Calculations on Sb substituting for P (4-fold site) in MgP4 [P21/c] (1 in 32) with optB86b-vdW yield a theoretical largest E_g near the Fermi energy of 0.424 eV and a theoretical E_LUMO − E_HOMO of 0.424 eV.

Calculations on a S-on-O substitution (site 4 of 4) in BaPbZr2O6 [Cm] (1 in 18) with hybrid DFT (HSE06) yield a theoretical largest E_g near the Fermi energy of 4.489 eV and a theoretical E_LUMO − E_HOMO of 4.489 eV.